Calculated properties

glassy Ge₀.₁₈As₀.₂₇Te₀.₀₈₂Se₀.₄₆₈ by DFT-HSE06 (remark: a learned potential made the glass) => calculated band gap excluding tail states 2.07 eV
glassy Ge₀.₁₉As₀.₃₅S₀.₄₆ by DFT-HSE06 (remark: a learned potential made the glass) => calculated band gap excluding tail states 2.44 eV
glassy Ge₀.₁₇Sb₀.₁₈Se₀.₆₅ by DFT-HSE06 (remark: a learned potential made the glass) => calculated band gap excluding tail states 2.24 eV
amorphous Ge40Te60 by DFT-HSE06 (remark: a learned potential made the glass) => calculated band gap excluding tail states 1.17 eV
glassy Ga₀.₁₁₅As₀.₂₄Te₀.₃₉₃S₀.₂₅₂ by DFT-HSE06 (remark: a learned potential made the glass) => calculated band gap excluding tail states 1.48 eV
glassy Ge₀.₂₂Si₀.₁₁Te₀.₂₂₁S₀.₄₄₉ by DFT-HSE06 (remark: a learned potential made the glass) => calculated band gap excluding tail states 2.10 eV
glassy Ge₀.₀₈As₀.₂₇Te₀.₁₄₉Se₀.₅ by r²SCAN+D3 (remark: a learned potential made the glass) => calculated band gap excluding tail states 1.49 eV
amorphous As22Se78 by DFT-HSE06 (remark: a learned potential made the glass) => calculated band gap excluding tail states 2.23 eV